Calculated properties

r2SCAN meta-GGA predicts that Ba2Ge2Zn (No. 12) has a Ba 5d partial density of states at the Fermi level per eV per Ba atom of 0.62, a Zn 3d partial density of states at the Fermi level per eV per Zn atom of 0.006, a Ge 4s partial density of states at the Fermi level per eV per Ge atom of 0.024 and a Ge 4p partial density of states at the Fermi level per eV per Ge atom of 0.24.
r2SCAN+rVV10 gives AlHgITe (No. 156) an average QTAIM charge of Hg of -0.01 e, an average QTAIM charge of Al of 2.03 e, an average QTAIM charge of Te of -1.32 e and an average QTAIM charge of I of -0.71 e.
r2SCAN+rVV10 gives CdC12N2H10Br2 (No. 2) a C 2p electron count per atom (filled states) of 2.8, a centroid of the occupied C 2p PDOS (E_VBM = 0) of -4.96 eV, a Br 4p electron count per atom (filled states) of 5.7 and a centroid of the occupied Br 4p PDOS (E_VBM = 0) of -1.17 eV.
r2SCAN meta-GGA predicts that RbCu2(SO4)2(OH)·H2O (No. 8) has an E(VB) − E(VB−1) in the spin channel of the valence-band maximum of 0.30 eV.
r2SCAN meta-GGA predicts that OZr6 (No. 162) has a g(EF) of 0.57 per eV per atom.
r2SCAN shifted to the HSE06 gap predicts that BeH4KLi (No. 11) has a refractive index in the long-wavelength limit of 1.67, an ε_inf of 2.79, a refractive index at 589 nm of 1.70, a long-wavelength birefringence of 0.022, a birefringence Δn at 589 nm of 0.025 and an Abbe no. of 32.
r2SCAN+U+rVV10 shifted to the HSE06 gap predicts that BiMnBr5 (C2/c) has a calculated absorption onset relative to the band gap of 0.00 eV, an E_onset (direct absorption, α = 10/μm) of 2.79 eV, a 589 nm absorption coefficient due to k-conserving transitions of 0.00 per μm and a theoretical maximum power conversion efficiency of a 0.5 μm thick solar cell from direct absorption of 9.9 %.
r2SCAN meta-GGA predicts that Fe2MoV3 (No. 123) has a R(450 nm) of 57 %, a R(550 nm) of 57 %, a R(633 nm) of 57 % and a R(650 nm) of 57 %.
r2SCAN+rVV10 predicts that BaBrSeTl (No. 166) has a volume per atom of 36.7 Å³ per atom.
r2SCAN meta-GGA predicts that P4PtSi4 (No. 1) has a stiffness coefficient c45 of 2.4 GPa, a stiffness coefficient c46 of -1.9 GPa and a stiffness coefficient c56 of -4.9 GPa.
r2SCAN+rVV10 predicts that Ba2GaPt (No. 160) has a volume scaling exponent of the magnetic moment of -2.54 and a hydrostatic bulk modulus of 13.9 GPa.
GW (G₀W₀@r2SCAN) predicts that Ge3O9Sb2 (No. 176) has a calculated VBM–CBM gap of 5.55 eV.
r2SCAN meta-GGA gives CaGeSi (No. 166) an interband part of Im ε(ω) at a photon energy of 3 eV of 21 and an interband part of Im ε(ω) at a photon energy of 5 eV of 11.
r2SCAN+rVV10 gives SrCaCuAl (R3m) a g(EF) of 0.74 per eV per atom.
r2SCAN+rVV10 shifted to the HSE06 gap gives InOF-1 (C16H8In2O10) a refractive index in the long-wavelength limit of 1.47, an ε_inf of 2.15, a refractive index at 589 nm of 1.50, a long-wavelength birefringence of 0.133, a birefringence Δn at 589 nm of 0.154 and an Abbe no. of 18.
r2SCAN meta-GGA gives B4LaO12Y3 (No. 155) a hole eff. mass (ab plane) of 2.2 m_e and a c-axis hole effective mass of 2.7 m_e.
r2SCAN+rVV10 predicts that anti-K2NiF4-type OP2Sr4 has an average QTAIM charge of Sr of 1.43 e, an average QTAIM charge of P of -2.10 e and an average QTAIM charge of O of -1.53 e.
r2SCAN meta-GGA predicts that AgCaSr (No. 12) has a shear modulus of 10.0 GPa, a Young modulus of 26.1 GPa, a ν of 0.30, a calculated density of 3.67 g/cc, a hydrostatic bulk modulus of 21.3 GPa and a universal anisotropic index of 2.1.
r2SCAN meta-GGA predicts that BaEuAg2Se2F2 (P4mm) has a principal component of the electric field gradient at the silver site of -1.39 ×10²¹ V/m², an asymmetry parameter η of the Ag EFG tensor of 0.93, a principal component of the electric field gradient at the barium site of 0.78 ×10²¹ V/m², an asymmetry parameter η of the Ba EFG tensor of 0.00, a magnitude of the Ba quadrupole coupling constant of 4.45 MHz and a highest Ba NQR frequency of 2.22 MHz.
r2SCAN meta-GGA predicts that TmNi2Si2 (I4/mmm) (remark: metallic, and in good metals electrons carry most of the heat) has a bulk modulus divided by modulus of rigidity of 1.99, a longitudinal sound velocity vL of 5.68 km/s, a transverse acoustic velocity of 3.12 km/s, a mean acoustic wave velocity of 3.47 km/s, a θD of 425 K and a minimum lattice thermal conductivity κ_min of 1.1 W/mK.
r2SCAN+rVV10 gives ordered Y3PtTe1.5S0.5 (No. 12) an interband part of Im ε(ω) at a photon energy of 0.5 eV of 49, an interband part of Im ε(ω) at a photon energy of 0.75 eV of 29, an interband part of Im ε(ω) at a photon energy of 1 eV of 19, an interband part of Im ε(ω) at a photon energy of 1.25 eV of 9.7, an interband part of Im ε(ω) at a photon energy of 1.5 eV of 4.5 and an interband part of Im ε(ω) at a photon energy of 2 eV of 4.5.
r2SCAN meta-GGA gives ordered TiNiCuGa0.5Al0.5 (No. 115) a g(EF) of 0.43 per eV per atom.
r2SCAN meta-GGA gives Zr3CoAs2 (Pnma) a volume per atom of 18.0 Å³ per atom.
r2SCAN meta-GGA gives ErZnGa (P63mc) a worst-axis ρ0λ of 110 ×10⁻¹⁶ Ω m².
r2SCAN+rVV10 shifted to the HSE06 gap predicts that C16H22CuN4O10 (No. 2) has a refractive index in the long-wavelength limit of 1.70, an ε_inf of 2.88, a refractive index at 589 nm of 1.73, a long-wavelength birefringence of 0.344, a birefringence Δn at 589 nm of 0.376 and an Abbe no. of 32.
r2SCAN meta-GGA gives Al9Sc2Ti (No. 123) a worst-axis ρ0λ of 17.5 ×10⁻¹⁶ Ω m².
r2SCAN meta-GGA gives Au2Mg3PdSc3 (No. 189) a free-carrier plasma energy without interband screening of 3.81 eV, a lowest principal unscreened plasma frequency of 3.22 eV, an energy of the lowest plasmon mode of 4.54 eV, a width of the transparent window on the high-energy side of the plasmon of 0.00 eV, a plasmonic figure of merit −ε′/ε″ at 633 nm of 0.66 and a solar-weighted absorptance of an optically thick sample of 36 %.
r2SCAN meta-GGA gives LaLiS2 (No. 14) a principal component of the electric field gradient at the lithium site of 0.093 ×10²¹ V/m², an asymmetry parameter η of the Li EFG tensor of 0.74, a magnitude of the Li quadrupole coupling constant of 0.090 MHz, a highest Li NQR frequency of 0.049 MHz, a principal component of the electric field gradient at the lanthanum site of -4.15 ×10²¹ V/m² and an asymmetry parameter η of the La EFG tensor of 0.96.
r2SCAN meta-GGA predicts that Au3In4La (No. 123) has a volume per atom of 23.8 Å³ per atom.
r2SCAN meta-GGA gives the 119Sn Mössbauer spectrum of LiSmSn (P63mc) a mean isomer shift δ with respect to CaSnO3 or SnO2 of 1.77 mm/s.
r2SCAN meta-GGA gives BaGePPt3 (No. 63) a worst-axis ρ0λ of 36.9 ×10⁻¹⁶ Ω m².
r2SCAN meta-GGA gives YAg3Al (P21/m) an Y 4d electron count per atom (filled states) of 2.1, a DOS-weighted average of E − EF over occupied Y 4d states of -2.28 eV, an Ag 4d electron count per atom (filled states) of 9.8, a DOS-weighted average of E − EF over occupied Ag 4d states of -5.38 eV, an Al 3p electron count per atom (filled states) of 2.6 and a DOS-weighted average of E − EF over occupied Al 3p states of -3.09 eV.